Formula & Space group & Case & Functional & Remark & Site energy (0.3 Å from the fault's middle towards the cation face, in hexagonal stacking) [eV] & Site energy (2.2 Å from the fault's middle towards the anion face, in hexagonal stacking) [eV] & Site energy (2.8 Å from the fault's middle towards the cation face, in cubic stacking) [eV] & Site energy (4.7 Å from the fault's middle towards the anion face, in cubic stacking) [eV] & Site energy (12.3 Å from the fault's middle towards the anion face, in cubic stacking) [eV] \\
\hline
SiC & F-43m & Tl on Si's site at the intrinsic stacking fault on (111), charge -1, relative to its site in the bulk on the polar fault's lower-energy side & r2SCAN (VASP) & not checked against measurements; uncertain by about 0.01 eV from the potential step across the fault & 0.098 & -0.032 & 0.264 & -0.006 & -0.001 \\